Calculated properties

With WC, we obtain for a neutral Zn-on-Ag antisite in BaAgZn2 (R-3m) (32-atom cell, from the pure elements) (remark: doubtful: it includes the strain energy of another functional's geometry) an E$_{f}$ of 0.1 eV.